First-principles data

Calculations on Ir substituting for Ru in TaRuRh2 (space group P4/mmm) (1 in 8) with r2SCAN+SOC yield an electronic density of states near the Fermi level (within about 0.4 eV) of 0.700 states/eV per atom.
With HISS, we obtain for a neutral vacant iron site (VFe) (site 2 of 2) in Fe6 Hf1 Zn6 (space group C2/m) (calculated in a cell of 26 atoms) an electronic density of states near the Fermi level (within about 0.4 eV) of 0.308 states/eV per atom, a spin polarization P close to the Fermi level of 4.91 %, a total spin moment per cell of 29.26 μB and a highest spin moment of any atom of 3.164 μB.
Calculations on the neutral palladium self-interstitial (Pd_i) in Bi1 Pd2 Sr1 (space group R-3m) (calculated in a cell of 32 atoms) with HSE yield an electronic density of states near the Fermi level (within about 0.4 eV) of 0.345 states/eV per atom.
With SevenNet-0 (machine-learned potential), we obtain for the Co1 Ge2 In3 Sc3 (10-10) surface (space group P-62m) (18.2 Å thick film) a surface energy of 0.76 J m-2.
With r²SCAN, we obtain for Au6Ag5Ge (space group Immm) an electronic density of states near the Fermi level (within about 0.4 eV) of 0.284 states/eV per atom.
Calculations on La4SiAs2Se (space group P2/m) with r2SCAN+SOC (remark: doubtful: the average over energy may be far from the value at the Fermi level itself, and can even change the other way) yield an electronic density of states near the Fermi level (within about 0.4 eV) of 0.264 states/eV per atom.
Calculations on antimony on the silicon site (SbSi) in Ba1 Ca2 Mg1 O8 Si2 (space group P-3) (1 out of 6) with r²SCAN yield an a-axis length of 5.472 Å, a c lattice constant of 6.862 Å, a mean dopant-site bond length (CN = 4) of 1.951 Å and a per-atom volume change ΔV/V0 of 2.679 %.
With HSE, we obtain for a neutral Na vacancy in CsNa2H2F (space group Immm) (30-atom cell) a calculated widest band gap in the vicinity of the Fermi level of 3.370 eV, a calculated energy separation between the highest filled and lowest empty states of 0.000 eV, a total spin moment per cell of 1 μB and a highest spin moment of any atom of 0.067 μB.
Calculations on the Mg3 S1 Se2 (001) surface (space group Immm) (11.4 Å thick film) with r2SCAN+D4 yield an ionization energy of 5.22 eV.
Calculations on Au4 In4 Se1 Te7 (space group Cm) with DFT-LDA (remark: doubtful: it includes the strain energy of another functional's geometry) yield a formation enthalpy of -0.13 eV/atom.
Calculations on the (001) surface of FeAlGe (space group P4/nmm) (10.9 Å film) with HISS yield a calculated band gap Eg of 0.00 eV.
With r2SCAN+rVV10, we obtain for zinc on the bismuth site (ZnBi) in Bi1 Cs2 La1 Se4 (space group P2/m) (1 out of 4) a total spin moment per cell of 0.996 μB and a highest spin moment of any atom of 0.208 μB.
Calculations on silicon on the bismuth site (SiBi) in Ag4 Bi1 Sn1 (space group F-43m) (1 out of 4) with r2SCAN+SOC (remark: doubtful: it includes the strain energy of another functional's geometry) yield a substitutional energy of 0.68 eV.
With r²SCAN, we obtain for a (010) slab of ordered Mg0.5Hg0.5S (film thickness ~9 Å, plane indexed on the ordered lattice) an ionization energy of 6.17 eV.
With r²SCAN, we obtain for Zr substituting for Ti in TiRhCuSn (space group F-43m) (1 in 8) a calculated energy separation between the highest filled and lowest empty states of 0.022 eV.
Calculations on Mg substituting for Li in K5LiSb2 (space group R-3m) (1 in 4) with r²SCAN (remark: doubtful) yield a substitutional energy of 1.14 eV.
Calculations on the (100) surface of TaIrO4 (space group C2/m) (17.8 Å film) with DFT-LDA yield a CBM depth below vacuum of 5.95 eV.
Calculations on the (001) surface of TlCdBr3 (space group Pnma) (22.8 Å film) with SG4 yield a CBM depth below vacuum of 3.27 eV.
With BEEF-vdW, we obtain for cadmium on the aluminum site (CdAl) (next to 2 As and 2 Sb) in Al3 As3 Ga1 Sb1 (space group Amm2) (1 out of 12) (remark: doubtful: it includes the strain energy of another functional's geometry) a substitutional energy of 1.16 eV.
Calculations on the C1 Hf2 (11-20) surface (space group R-3m) (4.9 Å thick film) with r²SCAN (remark: doubtful: the average over energy may be far from the value at the Fermi level itself, and can even change the other way) yield an electronic density of states near the Fermi level (within about 0.2 eV) of 0.804 states/eV per atom.
Calculations on Al1 Hf1 Ni1 Pd1 (space group P-6m2) with GGA-PBEsol yield a lowest optical-branch frequency at the BZ center (negative for an imaginary mode) of 94.00 cm-1.
Calculations on the Si1 Ti2 Zn5 (100) surface (space group Pbam) (10.9 Å thick film) with r²SCAN yield a calculated band gap Eg of 0.00 eV.
Calculations on bismuth on the tellurium site (BiTe) in S2 Ta1 Te2 W1 (space group P-6m2) (1 out of 8) with rVV10 yield an electronic density of states near the Fermi level (within about 0.4 eV) of 0.539 states/eV per atom.
Calculations on the Hf4 Mo1 Pd3 (110) surface (space group P4/mmm) (9.2 Å thick film) with HSE12s yield a vacuum work function of 3.97 eV.